DFT results

## reaction MoCp(CO)2(NO)* → MoCp(CO)2* + NO* on Mo(110) precovered with 11.4 O per nm², 1.75 nm² cell
harmonic transition-state theory on rev-vdW-DF2 results
remark: this method missed its lab check on clean surfaces' barriers; the layer has a lower arrangement that the search missed; the layer rearranges into a higher form than its reference, and a lower one may exist; may be too fast, as any rise to the separated fragments isn't counted
log10 of the reaction probability per collision from the gas (300 °C, if the layer doesn't block it): 0.0

## the reaction Ru(cod)(CO)3* → Ru(cod)(CO)2* + CO* on Ru(0001) precovered with 1.3 cod per nm², 1.59 nm² cell, cod: 1,5-cyclooctadiene
harmonic transition-state theory on rev-vdW-DF2 results
remark: this method missed its lab check on clean surfaces' barriers; no saddle, as the path falls straight to the products; may be too fast, as any rise to the separated fragments isn't counted
log10 of the reaction probability per collision from the gas (300 °C, if the layer doesn't block it): 0.0

## Rh(acac)3(ads) → Rh(CH3C(O)CHC(CH2)O)(acac)2(ads) + H(ads) on CO-precovered Rh(211) (5.6 CO/nm²), 1.78 nm² cell, acac: acetylacetonate
harmonic transition-state theory on r2SCAN+rVV10//rev-vdW-DF2 results
remark: the same calculation in rev-vdW-DF2 missed its lab check on clean surfaces' barriers; any barrier to entering the layer is left out; the slab's lower magnetic state isn't used; may be too fast, as any rise to the separated fragments isn't counted
log10 of the reaction probability per collision from the gas (300 °C, if the layer doesn't block it): 0.0

## Ir(acac)3(ads) → Ir(CH3C(O)CC(CH3)O)(acac)2(ads) + H(ads) on CO-precovered Ir(111) (3.7 CO/nm²), 1.61 nm² cell, acac: acetylacetonate
harmonic transition-state theory on r2SCAN+rVV10//rev-vdW-DF2 results
remark: the same calculation in rev-vdW-DF2 missed its lab check on clean surfaces' barriers; any barrier to entering the layer is left out; may be too fast, as any rise to the separated fragments isn't counted
log10 of the reaction probability per collision from the gas (300 °C, if the layer doesn't block it): 0.0

## the reaction Ni(EtCp)2* → Ni(EtCp)* + (EtCp)* on Al/Ni-terminated NiAl(110) precovered with 4.9 C2H5 per nm², 1.64 nm² cell
harmonic transition-state theory on RPBE//rev-vdW-DF2 results
remark: only an estimate, as no saddle converged; may be too fast, as any rise to the separated fragments isn't counted
log10 of the reaction probability per collision from the gas (300 °C, if the layer doesn't block it): -36.5

## the reaction AlH3(N(CH3)3)* → AlH2(N(CH3)3)* + H* on Al/Ir-terminated IrAl(110) precovered with 6.8 Cl per nm², 1.02 nm² cell
harmonic transition-state theory on r2SCAN+rVV10//rev-vdW-DF2 results
remark: the same calculation in rev-vdW-DF2 missed its lab check on clean surfaces' barriers; the saddle has no imaginary mode on a rigid slab; any barrier to entering the layer is left out; may be too fast, as any rise to the separated fragments isn't counted
log10 of the reaction probability per collision from the gas (300 °C, if the layer doesn't block it): 0.0